{"compound": "orthorhombic ordered In0.5Al0.5As0.5P0.25Sb0.25", "space_group": "Amm2", "method": "PET-OMAD-S (machine-learned potential)", "volume [Å³ per atom]": 26.2}
{"compound": "trigonal ordered Ge0.75Si0.25", "space_group": "P3m1", "system": "substitutional antimony impurity at the germanium site (Sb_Ge) (site 6 of 9), on 1 of 27 sublattice sites", "method": "optB88-vdW", "remark": "doubtful: it includes the strain energy of another functional's geometry", "substitution energy [eV]": 0.89}
{"compound": "monoclinic LaTaO4", "space_group": "P21/c", "system": "neutral tantalum monovacancy (V_Ta), supercell size: 24 atoms", "method": "HSE06@PBE", "calculated widest gap near the Fermi level [eV]": 2.771, "calculated gap between filled and empty levels [eV]": 2.444, "net spin moment of the cell [μB]": 1, "largest spin moment on one atom [μB]": 0.261}
{"compound": "rhombohedral Cr1 Cu1 S2", "space_group": "R3m", "system": "neutral copper monovacancy (V_Cu), supercell size: 28 atoms", "method": "r2SCAN", "mean outward shift of the defect site's first shell of neighbours [Å]": 0.012, "largest shift of a host atom [Å]": 0.107}
{"compound": "rhombohedral Pb1 Se3 Sn1", "space_group": "R3m", "method": "rev-vdW-DF2", "density of states within about 0.2 eV of the Fermi level [states/eV per atom]": 0.288}
{"compound": "trigonal ordered In0.5Ga0.5As", "space_group": "P3m1", "system": "neutral gallium antisite on the arsenic site (Ga_As) (next to 1 Ga and 3 In), supercell size: 32 atoms", "method": "PBEsol", "mean outward shift of the defect site's first shell of neighbours [Å]": -0.006, "largest shift of a host atom [Å]": 0.098}
{"compound": "Mg2CdPI2Cl", "space_group": "P4/mmm", "method": "LAK", "density of states within about 0.4 eV of the Fermi level [states/eV per atom]": 0.060}
{"compound": "orthorhombic Ge2 Ni1 Pt1(100) surface", "space_group": "Pmn21", "system": "d_slab = 5.3 Å", "method": "PBEsol", "work function [eV]": 4.46}
{"compound": "orthorhombic C1 Si1 Sn1 Ta1", "space_group": "Pmm2", "system": "neutral silicon antisite on the carbon site (Si_C), supercell size: 32 atoms", "method": "PBE", "largest shift of a host atom [Å]": 1.058}
{"compound": "SnSiGe2", "space_group": "P-4m2", "system": "As substituting for Ge, 1 in 16", "method": "r2SCAN", "lattice constant a [Å]": 4.130, "lattice constant c [Å]": 5.851, "mean distance from the doped site to its 4 nearest neighbours [Å]": 2.579, "change in volume per atom [%]": 0.747}
{"compound": "orthorhombic O5 Ta2(010) surface", "space_group": "Pmmn", "system": "d_slab = 13.0 Å", "method": "PBE", "ionization potential [eV]": 5.56}
{"compound": "hexagonal C3 Mo2 W1(11-20) surface", "space_group": "P-6m2", "system": "d_slab = 8.6 Å", "method": "PBEsol", "work function [eV]": 4.24}
{"compound": "low quartz (SiO2)", "system": "substitutional boron impurity at the silicon site (B_Si), 16.7% B substitution", "method": "r2SCAN", "net spin moment of the cell [μB]": 1, "largest spin moment on one atom [μB]": 0.226}
{"compound": "monoclinic ordered LaSc4Al0.5In0.5N6", "space_group": "C2/m", "method": "HSE06", "remark": "doubtful: it includes the strain energy of another functional's geometry", "energy of mixing from LaSc4InN6 and LaSc4AlN6 in the C2/m structure [meV/atom]": 2.340}
{"compound": "rhombohedral Bi1 Sb1 Te3", "space_group": "R3m", "system": "ultrathin sheet, number of layers: 3", "method": "r²SCAN+rVV10", "calculated band gap [eV]": 0.45}
{"compound": "Mo4S5Se3", "space_group": "Pm", "system": "neutral Se-on-S antisite (site 4 of 5), 24-atom cell", "method": "PBE+D3(BJ)", "mean outward shift of the defect site's first shell of neighbours [Å]": 0.025, "largest shift of a host atom [Å]": 0.027}
{"compound": "orthorhombic Ge1 Hf1 Te4(110) surface", "space_group": "Cmc21", "system": "d_slab = 3.8 Å", "method": "PBE0@PBE", "electron affinity [eV]": 3.11}
{"compound": "triclinic Li8 O8 Sn1 W1", "space_group": "P-1", "method": "RPBE", "remark": "doubtful: it includes the strain energy of another functional's geometry", "energy of mixing from Li4WO4 and Li4SnO4 in the I4/m structure [meV/atom]": -66.15}
{"compound": "rhombohedral C2 Nb1 Ti1(11-20) surface", "space_group": "R-3m", "system": "d_slab = 6.2 Å", "method": "PBEsol", "work function [eV]": 3.97}
{"compound": "MoSSe", "space_group": "P-6m2", "system": "neutral S interstitial, 24-atom cell, from the pure elements", "method": "PBE", "remark": "doubtful: it includes the strain energy of another functional's geometry", "defect formation energy [eV]": 2.53}
{"compound": "monoclinic As6 Ga5 In1", "space_group": "Cm", "method": "PBE0@PBE", "calculated smallest direct gap [eV]": 1.504}
{"compound": "orthorhombic Ni3 Pd1(100) surface", "space_group": "Pmmn", "system": "d_slab = 4.1 Å", "method": "LDA", "net moment [μB per atom]": 0.60}
{"compound": "tetragonal Ag1 Pd3(100) surface", "space_group": "I4/mmm", "system": "d_slab = 3.9 Å", "method": "PBEsol", "calculated band gap [eV]": 0.00}
{"compound": "romarchite (SnO)", "system": "ultrathin sheet, 1L nanosheet", "method": "PBE+D3(BJ)", "electron affinity [eV]": 2.37, "observed": "SnO (P4/nmm): electron affinity 3.8 eV (printed film about 4 nm thick, UPS)"}